Computed values

r²SCAN run on SrCaZnSbAs (#36) finished: powder d_eff = 11.9 pm/V, largest nonlinear optical coefficient d with fundamental and second harmonic polarised in the same direction = 28.1 pm/V, nonlinear optical Miller delta δ_M = 0.018 pm/V